Computed values

Within r²SCAN+rVV10, vacancy-compensated Al-doped HfO₂ (monoclinic, P21/c) with 6.25% Al on cation sites and 1.56% vacancies on O sites (coherent with the (111) plane of the polar phase at -1% biaxial strain, in its own most stable orientation, one SQS supercell (Hf₃₀Al₂O₆₃)) (remark: the monoclinic phase is strongly distorted) is found to have a Z*(Al), mean of 3.24 e, a Z*(Hf), mean of 5.13 e and a Z*(O), mean of -2.54 e.
dissociative electron attachment to gas-phase CHFBr yielding CHBr⁻ + F was studied in PBE0-D3(BJ)//ωB97X-D3(BJ) (remark: not checked against measurements), where its thermodynamic threshold energy at 0 K equals 3.45 eV.
wz-ZnO with Al and compensating vacancies on 12.5% and 6.25% of the cation lattice sites, respectively (no applied stress, one SQS realization with cell contents Zn₃₉Al₆O₄₈, uniformly poled (one domain)) was studied in DFT (r2SCAN) (remark: not checked against measurements), where its e33 equals 1.27 C/m², its e31 equals -0.62 C/m², its e15 equals -0.45 C/m² and its effective piezoelectric stress coefficient e31,f of a clamped film equals -1.24 C/m².
Within HSE06 (partly with r²SCAN force constants) + T-matrix and Boltzmann transport, a Cu interstitial (Cuᵢ) in diamond (carbon) (N_defect = 1e20 cm^-3, charge state +1, free-carrier scattering omitted) (remark: the same calculation in r2SCAN missed its lab check on dopants that give free carriers; may not be converged in the phonon mesh; from a small supercell, whose images affect the defect strongly) is found to have a phononic thermal conductivity k_ph at 200 K of 272 W m⁻¹ K⁻¹, a phononic thermal conductivity k_ph at 400 K of 313 W m⁻¹ K⁻¹ and a phononic thermal conductivity k_ph at 600 K of 317 W m⁻¹ K⁻¹.